[HSE06 ΔSCF on r2SCAN+rVV10 geometries] clean AlN(101̄0), surface Al atom (bonded to 3 N, and to N of the adsorbate; level with the adsorbate-free surface's top heavy atom) beside intact adsorbed SiH3(NiPr2), surface concentration Γ = 1.08 nm⁻² (remark: its lab check passed, but had no case like this; its calibration, in a metal, may not carry over; at best metastable, as a reacted form is lower): Al 2p3/2 core ionization energy (relative to the vacuum level of the surface with no adsorbate, calibrated using one experimental peak) = 78.00 eV